DFT results

With r2SCAN, we obtain for NaLaTi₂O₆ (Pmn2₁) a net spin moment of 0.0 μB/atom.
With HSE06, we obtain for LiBi₃O₈ (P2₁/c) a computed energy gap of 1.1 eV.
Calculations on BeThO₃ (Pm3̄m) with r2SCAN yield a ΔHf of -3.3 eV atom⁻¹.
Calculations on the (001) surface of Y5CSe4 (I4/m) with r2SCAN (remark: on (001), with the saddle 0.25 eV below the gas) yield a r2SCAN NH₃(g) dissociative chemisorption barrier of 0.00 eV.